Compound, Symmetry, Functional, Result
ZrSe₃, #11, DD-r²SCANH with spin-orbit coupling, excess of the least direct gap over the band gap by DD-r2SCANH 0.32 eV
GaSiAsSe, #164, vdW-DF3-opt2, magnetic moment 0.0 μB per atom